First-principles data

the reaction Rh(EtCp)(chd)* → Rh(cyclo[C(CHCH3)CHCHCHCH])(chd)* + H* on Rh(211) precovered with 1.1 (EtCp) per nm², 1.78 nm² cell, chd: 1,3-cyclohexadiene
functional: RPBE//rev-vdW-DF2
remark: DFT didn't follow the whole path
apparent activation energy relative to the gas-phase reactant: 0.90 eV

reaction RuCp2* → Ru(Cp)* + (Cp)* on Ru(10-15) precovered with 8.9 NH per nm², 1.69 nm² cell
functional: RPBE//rev-vdW-DF2
apparent activation energy relative to the gas-phase reactant: 3.95 eV

dissociation RuCl4* → RuCl3* + Cl* on the mixed Ru/Si-terminated RuSi(110) surface (CsCl structure) precovered with 16.5 Ru atoms per nm², lateral cell area: 0.97 nm²
functional: r2SCAN+rVV10//rev-vdW-DF2
remark: the same calculation in rev-vdW-DF2 missed its lab check on clean surfaces' barriers; the program warned about an electronic state; may be bound too weakly, as this method favours another spin
apparent activation energy relative to the gas-phase reactant: -7.81 eV
ΔE$_{TS}$ relative to the clean surface (gas-phase reference for both): -3.55 eV

dissociation of adsorbed HCOOH to adsorbed HCO and OH on the Mo(110) surface with N(CH$_{3}$)$_{2}$ preadsorbed at a coverage of 4.5 nm⁻², 1.12 nm² cell
functional: RPBE//rev-vdW-DF2
remark: the layer rearranges into a higher form than its reference, and a lower one may exist; any barrier to entering the layer is left out
apparent activation energy relative to the gas-phase reactant: 1.04 eV

cyclo[CH(CH$_{3}$)CH$_{2}$CH$_{2}$CH$_{2}$CH$_{2}$]_ads → cyclo[C(CH$_{3}$)CH$_{2}$CH$_{2}$CH$_{2}$CH$_{2}$]_ads + H_ads at the iridium (100) surface
functional: RPBE//rev-vdW-DF2
apparent activation energy relative to the gas-phase reactant: 1.22 eV

reaction IrCl(CO)3* → Ir(CO)3* + Cl* on Si-terminated IrSi(011) (axes b < a < c) precovered with 7.6 Cl per nm², 1.57 nm² cell
functional: r2SCAN+rVV10//rev-vdW-DF2
remark: the same calculation in rev-vdW-DF2 missed its lab check on clean surfaces' barriers; the barrier may be far too high, as the path may not begin at the reactant's lowest pose; the layer rearranges into a higher form than its reference, and a lower one may exist
apparent activation energy relative to the gas-phase reactant: -0.15 eV